Simulation summary

tetragonal In<sub>4</sub>SrBa<sub>3</sub>O<sub>10</sub> in No. 131, (001) slab
functional: r²SCAN
specific surface energy: 0.9 J/m²

cubic Al<sub>2</sub>Zn<sub>3</sub>Ni<sub>6</sub>Ge<sub>3</sub> in No. 206
functional: r²SCAN
cell volume per atom: 13 A^3/atom

cubic In<sub>4</sub>Pd<sub>25</sub>V<sub>3</sub> in No. 225
functional: r²SCAN
remark: the magnetic order is undecided
net spin moment: 0.2 μ_B/atom

cubic SnZnLa<sub>6</sub>N<sub>2</sub> in No. 225, (100) slab
functional: r²SCAN
specific surface energy: 0.8 J/m²

Ba4Ti6HO13 in I4/mmm
functional: r²SCAN
cell volume per atom: 13 A^3/atom

tetragonal Ga<sub>5</sub>AgS<sub>8</sub> in No. 81
functional: r2SCAN+rVV10
bulk elastic modulus: 52 GPa

In3AsSe3 in Pmm2
functional: r2SCAN+rVV10
modulus of rigidity (G): 16 GPa
E-modulus: 41 GPa

monoclinic In<sub>8</sub>Ge<sub>7</sub>O<sub>28</sub>C in No. 6, (11-1) slab
functional: r²SCAN
specific surface energy: 1.1 J/m²

rhombohedral Hf<sub>7</sub>Y<sub>6</sub>P<sub>14</sub> in No. 148
functional: r²SCAN
E<sub>form</sub>: -1.6 eV atom⁻¹

rhombohedral GaNi<sub>3</sub>Mg<sub>2</sub> in No. 166, (10-17) slab, non-spin-polarized
functional: r²SCAN
work function φ: 3.9 eV

orthorhombic CrFeMg<sub>14</sub>O<sub>16</sub> in No. 47
functional: r2SCAN+U
maximum on-site magnetic moment: 3.43 μB
saturation magnetization: 0.00 T
E(lowest non-FM order) − E(FM): -17 meV per magnetic atom

hexagonal Hf<sub>7</sub>N in No. 194, (10-10) slab
functional: PBEsol
work function φ: 3.9 eV

hexagonal MoIn<sub>4</sub>Ni<sub>8</sub>Te<sub>8</sub> in No. 194, (0001) slab
functional: r2SCAN+rVV10
work function φ: 4.2 eV

orthorhombic GeMo<sub>2</sub>O<sub>8</sub> in No. 58
functional: HSE06
net spin moment: 0.0 μ_B/atom

monoclinic MgCu<sub>2</sub>GeO<sub>4</sub> in No. 12
functional: r²SCAN
net spin moment: 0.0 μ_B/atom

rhombohedral Hf<sub>12</sub>N<sub>13</sub> in No. 148
functional: PBEsol
E<sub>form</sub>: -1.9 eV atom⁻¹

AgHg in Pmma
functional: r²SCAN
E<sub>form</sub>: 0.0 eV atom⁻¹

orthorhombic Pd<sub>3</sub>NaO<sub>4</sub> in No. 47
functional: r²SCAN
cell volume per atom: 12 A^3/atom

tetragonal AuFe<sub>7</sub> in No. 123, (001) slab
functional: r²SCAN
specific surface energy: 1.5 J/m²

cubic CuSe<sub>2</sub>, (100) slab
functional: the study of adsorption in BEEF-vdW (on RPBE's structures)
BEEF-vdW ensemble uncertainty in the O adsorption energy: 0.18 eV
standard deviation σ<sub>BEEF</sub> of the binding energy of adsorbed OOH: 0.36 eV
σ<sub>BEEF</sub>-vdW(ΔE<sub>ads</sub>(O) − ΔE<sub>ads</sub>(OOH)): 0.25 eV

cubic Ti<sub>4</sub>ZnLiO<sub>8</sub> in No. 216, (310) slab
functional: r²SCAN
specific surface energy: 1.1 J/m²

Cs2SiAsP in C2/m, (001) surface
functional: HSE06, as a correction to r2SCAN+rVV10
remark: about 0.6 eV less on a face of like energy
HSE06 ionisation potential (IP): 2.25 eV
depth of the HSE06 conduction band edge below the vacuum level at the most stable surface: 0.37 eV

orthorhombic AlGa<sub>4</sub>ZnIr<sub>6</sub> in No. 71, (001) slab
functional: r²SCAN
remark: on (001), nearest to Ga and Ir
energy barrier for dissociating gaseous H<sub>2</sub>O on the surface (r²SCAN): 0.49 eV
ΔE‡_diss(H<sub>2</sub>O*, r²SCAN): 0.76 eV
r2SCAN TS energy for H<sub>2</sub>O dissociation relative to the gas-phase molecule and clean surface: 0.49 eV
DFT-r2SCAN energy of side-by-side H<sub>2</sub>O dissociation products: -0.50 eV

trigonal V<sub>3</sub>TiPt<sub>6</sub>Te<sub>3</sub>Se<sub>9</sub>S<sub>8</sub> in No. 143
functional: r²SCAN
E<sub>form</sub>: -0.7 eV atom⁻¹